{"compound": "Ba2AuAlCl8", "space_group": "No. 99", "method": "PBE+D3(BJ)", "crystal density [g/cm³]": 4.031, "mean nearest-neighbour distance [angstrom]": 2.650, "a [angstrom]": 4.862, "c-axis length [angstrom]": 13.63, "mean Al-site bond distance (CN = 5) [angstrom]": 2.402}
{"compound": "SiGe5Sb8", "space_group": "No. 6", "method": "GGA-PBEsol", "crystal density [g/cm³]": 5.005, "mean nearest-neighbour distance [angstrom]": 2.683, "a [angstrom]": 10.86, "unit cell dimension b [angstrom]": 4.331, "c-axis length [angstrom]": 11.04, "β (conventional cell) [°]": 119.3}
{"compound": "PbTe", "space_group": "No. 225", "measured": "density 8.16 g/cm³ (300 K), a = 6.454 Å (fcc, 298 K)", "method": "LDA", "crystal density [g/cm³]": 8.566, "mean nearest-neighbour distance [angstrom]": 3.190, "a [angstrom]": 6.379, "mean Pb-site bond distance (CN = 6) [angstrom]": 3.190}
{"compound": "ThCr2Si2-type LaPd2As2", "method": "r²SCAN", "crystal density [g/cm³]": 8.505, "mean nearest-neighbour distance [angstrom]": 2.691, "a [angstrom]": 4.329, "c-axis length [angstrom]": 10.45, "mean La-site bond distance (CN = 18) [angstrom]": 3.420}
{"compound": "rutile HfO2", "measured": "HfO2 (tetragonal, P42/nmc): density 10.01 g/cm³ (theoretical density)", "method": "GGA-PBE", "crystal density [g/cm³]": 9.122, "mean nearest-neighbour distance [angstrom]": 2.100, "a [angstrom]": 4.870, "c-axis length [angstrom]": 3.232, "mean Hf-site bond distance (CN = 6) [angstrom]": 2.101}
{"compound": "Ca2ZrPtO6", "space_group": "No. 12", "method": "GGA-PBEsol", "crystal density [g/cm³]": 6.447, "mean nearest-neighbour distance [angstrom]": 2.100, "a [angstrom]": 10.02, "unit cell dimension b [angstrom]": 3.150, "c-axis length [angstrom]": 7.546, "β (conventional cell) [°]": 90.10}
{"compound": "Sc2YN3", "space_group": "No. 12", "method": "GGA-PBEsol", "crystal density [g/cm³]": 4.982, "mean nearest-neighbour distance [angstrom]": 2.258, "a [angstrom]": 16.93, "unit cell dimension b [angstrom]": 3.260, "c-axis length [angstrom]": 5.660, "β (conventional cell) [°]": 109.5}
{"compound": "Mo3NbC3Si", "space_group": "No. 71", "method": "r²SCAN", "crystal density [g/cm³]": 7.728, "mean nearest-neighbour distance [angstrom]": 2.203, "a [angstrom]": 4.582, "unit cell dimension b [angstrom]": 4.625, "c-axis length [angstrom]": 9.021, "mean Mo-site bond distance (CN = 6) [angstrom]": 2.288}
{"compound": "Bi2RuAlO6", "space_group": "Pmm2", "method": "GGA-PBE", "crystal density [g/cm³]": 8.645, "mean nearest-neighbour distance [angstrom]": 2.004, "a [angstrom]": 3.912, "unit cell dimension b [angstrom]": 7.788, "c-axis length [angstrom]": 4.047, "mean Al-site bond distance (CN = 5) [angstrom]": 1.908}
{"compound": "TaNbPt6", "space_group": "No. 123", "method": "GGA-PBE", "crystal density [g/cm³]": 18.78, "mean nearest-neighbour distance [angstrom]": 2.818, "a [angstrom]": 3.997, "c-axis length [angstrom]": 7.997, "mean Pt-site bond distance (CN = 12) [angstrom]": 2.826}
{"compound": "rock-salt NbC", "measured": "density 7.8 g/cm³ (face-centred cubic), a = 4.47 Å (fcc, 298 K)", "method": "GGA-PBE", "crystal density [g/cm³]": 7.713, "mean nearest-neighbour distance [angstrom]": 2.244, "a [angstrom]": 4.487, "mean Nb-site bond distance (CN = 6) [angstrom]": 2.244}
{"compound": "Pt2GeSi", "space_group": "No. 14", "method": "GGA-PBE", "crystal density [g/cm³]": 12.64, "mean nearest-neighbour distance [angstrom]": 2.465, "a [angstrom]": 7.389, "unit cell dimension b [angstrom]": 6.095, "c-axis length [angstrom]": 5.727, "β (conventional cell) [°]": 90.04}
{"compound": "AlCu", "space_group": "No. 194", "measured": "AlCu (body-centered orthorhombic): density 5.13 g/cm³", "method": "GGA-PBE", "crystal density [g/cm³]": 4.815, "mean nearest-neighbour distance [angstrom]": 2.491, "a [angstrom]": 3.834, "c-axis length [angstrom]": 4.904, "mean Al-site bond distance (CN = 6) [angstrom]": 2.531}
{"compound": "cubic KNbO3", "system": "+1% biaxial strain parallel to (001)", "measured": "unstrained KNbO3 (cubic perovskite, Pm-3m): density 4.634 g/cm³ (calculated from crystal structure)", "method": "GGA-PBEsol", "crystal density [g/cm³]": 4.642, "mean nearest-neighbour distance [angstrom]": 2.165, "distance from niobium to the closest atom in its first coordination shell [angstrom]": 1.986, "maximum distance from Nb to its first-shell neighbors [angstrom]": 2.013, "perpendicular strain ε_⊥ along the (001) normal [%]": -0.351}
{"compound": "FeB-type YPt", "space_group": "No. 62", "method": "GGA-PBEsol", "crystal density [g/cm³]": 11.04, "mean nearest-neighbour distance [angstrom]": 2.852, "a [angstrom]": 6.918, "unit cell dimension b [angstrom]": 4.490, "c-axis length [angstrom]": 5.503, "mean Pt-site bond distance (CN = 2) [angstrom]": 2.859}
{"compound": "Pb2TiHfO6", "space_group": "No. 123", "method": "GGA-PBE", "remark": "doubtful", "crystal density [g/cm³]": 9.030}